First-principles data

## isolated Pt atom on a suspended pristine GaSe monolayer
r²SCAN+rVV10 results
remark: not checked against measurements
barrier to pass through the sheet from its deepest site: 2.11 eV

## bilayer of α-In2Se3-type Ga2S3 (fourfold side down) on α-In2Se3-type Ga2S3 (fourfold side up) in AcBbA AcCbA stacking, stacking written from the bottom layer up, anion sites capitalized
rev-vdW-DF2 results
remark: not checked against measurements; sensitive to the choice of valence shells
energy relative to AcBbA BaAcB stacking: 64.41 meV per unit cell
interlayer spacing between the facing atomic planes: 3.763 Å

## surface reaction CH2CH2I_ads → CH2ICH_ads + H_ads on single-crystal W(110)
harmonic transition-state theory on RPBE//rev-vdW-DF2 results
remark: the path may rise further; only an estimate, as no saddle converged
log10 of the forward rate constant in s⁻¹ (200 °C): 12.6
log10 of the forward rate constant in s⁻¹ (300 °C): 12.8
log10 of the forward rate constant in s⁻¹ (400 °C): 13.0
log10 of the backward rate constant in s⁻¹ (300 °C, per site at unit coverages): 9.5

## a-InGaZnO4 model prepared by cooling at 270 K/ps, O atom (bonded to 1 Ga and 2 Zn at 1.87 to 1.93 Å), defect-free, melt-quenched sample 8
LAK on r²SCAN geometries results
remark: such values missed their lab check; a learned potential made the glass
quadrupole coupling C_Q of ¹⁷O: 4.03 MHz

## polar orthorhombic (Pca21) HfO2 with Sc on 12.5% of the cation sites and Nb on 12.5% of the cation sites, stress-free, one quasi-random Hf24Sc4Nb4O64 cell, uniform polarization reversal with the polar and spacer layers swapping roles
LDA results
remark: not checked against measurements
switching barrier: 116.2 meV per formula unit
energy of the reversed state relative to the start, with the dopants left in place: 2.6 meV per formula unit
spontaneous polarization (half the charge switched along c): 58.2 μC/cm²

## iridium (Fm-3m, cubic), isolated 0.68 nm thick (110) slab, thickness: 5 atomic layers, top-side adsorbate: ordered F at 9.5 atoms/nm², temperature: 300 K, transport direction: [1-10]
r²SCAN results
remark: not checked against measurements; magnetic here, unlike the bulk, perhaps spuriously; functionals differ widely on its moments
ballistic conductance per width (Fermi level shifted by -0.2 eV): 12.8 G₀/nm
ballistic conductance per width (Fermi level shifted by -0.1 eV): 11.8 G₀/nm
ballistic conductance per width (Fermi level shifted by +0.1 eV): 11.5 G₀/nm
ballistic conductance per width (Fermi level shifted by +0.2 eV): 12.1 G₀/nm

## 4H-SiC(0001) that is otherwise covered with H, reaction SiCl2(g) → SiCl2* (addition to dangling bonds; the Si atom bridges the two sites) at two neighbouring top atoms (bare Si and bare Si), in-plane supercell area 0.98 nm²
r²SCAN+rVV10 results
remark: this method missed its lab check on barriers; a spin crossing wasn't calculated; no saddle was found
activation barrier (from the start of the path): 0.00 eV

## beta-silicon nitride, Au interstitial (Au_i), ground-state configuration in each charge state
DD-r²SCAN results
remark: not checked against measurements
transition level above valence band (0/-1): 4.11 eV
pressure coefficient of the transition level's height above the valence band (0/-1): 0 meV/GPa
pressure coefficient of the transition level's depth below the conduction band (0/-1): 14 meV/GPa

## cubic diamond (carbon), substitutional O dopant (O_C), net charge -1, 1 unpaired e⁻, 1E20 defects/cc, temperature 300 K, relaxation-time approx., free-carrier scattering omitted
PBEsol (partly with r²SCAN force constants) + T-matrix and Boltzmann transport results
remark: the same calculation in r2SCAN missed its lab check on dopants that give free carriers; leaves out scattering by the defect's spin or reorientation; rough, as its spin state depends on the k-points
phonon frequency (below which 50% of the heat is carried): 5.3 THz
phonon mean free path (below which 50% of the heat is carried): 1900 nm

## hydroxylated α-Al2O3(0001) surface (15.3 bridging OH nm⁻²), reaction O-H* + Hf(NEt2)4 → O-Hf(NEt2)3* + HNEt2 (first ligand exchange), in-plane supercell area 1.37 nm²
rev-vdW-DF2//r²SCAN+rVV10 results
remark: not checked against measurements; includes a rearrangement after desorption; other bonds change too
desorption energy of the gaseous product: -1.08 eV

## dehydrated amorphous SiO2 with strained, exposed Si sites and 1.4 free OH/nm², surface Si atom (bonded to 4 O, and to O of the adsorbate; 1.5 Å below the adsorbate-free surface's top heavy atom) beside intact adsorbed acetone, adsorbed at an areal density of 0.69/nm²
HSE06 ΔSCF on r²SCAN+rVV10 geometries results
remark: its lab check passed, but had no case like this; one small patch, and a learned potential made the glass; the surface is metastable, as it has a lower form; at best metastable, as a reacted form is lower
core-level Si 2p3/2 binding energy (from the vacuum level of the adsorbate-free surface, calibrated to one measured line): 109.58 eV
core-level Si 2p3/2 binding-energy shift (relative to the substrate's own line): 0.73 eV

## C54-TiSi2(001)/F (6.8 nm⁻²)/C54-TiSi2(001) junction, stack given bottom-up, no twist between close-packed rows, shortest axis a, longest axis c
GGA-PBEsol results
remark: the same calculation in r2SCAN missed its lab check; an idealized interface; the parted faces rebuild; a lower structure may exist
work of separation (at the weakest cut): 1.24 J/m²

## aqueous-phase attack of the OH⁻ ion that cleaves the Si–N bond of Si(NHSiH3)(OH)2-NHSiH3 (a cluster representing silicon nitride), explicit solvation by 3 further H2O, 1 mol dm⁻³ etchant, by an associative mechanism
PBE0-D3(BJ)/SMD//B3LYP-D4 results
remark: this method missed its lab check
Gibbs energy of the reactant complex relative to the separated reactants (25 °C): -14.9 kJ/mol
Gibbs energy of the first transition state relative to the separated reactants (Si-O forms, 25 °C): 55.2 kJ/mol
Gibbs energy of the first intermediate relative to the separated reactants (adduct, 25 °C): 23.0 kJ/mol
Gibbs energy of the second transition state relative to the separated reactants (H transfer, 25 °C): 49.1 kJ/mol
Gibbs energy of the second intermediate relative to the separated reactants (adduct, 25 °C): 39.5 kJ/mol
Gibbs energy of the third transition state relative to the separated reactants (Si-N breaks and H transfer, 25 °C): 39.8 kJ/mol

## wurtzite BeO with Zn on 33.3% of the cation sites, stress-free, one quasi-random Be32Zn16O48 cell
GGA-PBEsol results
remark: not checked against measurements
electromechanical coupling kt²: 1.6 %

## Ru(CH3NC(CH3)NCH2)* → Ru* + CH3NC(CH3)NCH2* on Ru(0001)
rev-vdW-DF2 results
remark: this method missed its lab check
activation barrier from the adsorbed reactant: 0.49 eV

## dication [Zn(C3H4N2)2(H2O)4]²⁺ in water, octahedral, singlet, ligand bound by 2 ring N, protonated at ring N ×2; ligand, in any protonation state: pyrazole
B3LYP-D4/C-PCM with no outer waters results
highest harmonic wavenumber: 3830 cm-1